Q: What does GGA-PBEsol give for Au1 Sb1 Se2 (space group P3m1)?
A: The density ρ is 6.942 g/cm³, the average distance from each atom to its closest neighbor is 2.581 Å, the cell length a is 4.632 Å, the c-axis lattice parameter is 6.136 Å and the average distance from the Au site to its 5 nearest neighbors is 2.858 Å.